DFT results

TiMo2N3 (P63/mmc)
functional: PET-OMat-S (machine-learned potential)
volume: 10.0 A^3/atom

BiO₈VZn₄ (C2/m)
functional: PBE+U
volume: 12.2 A^3/atom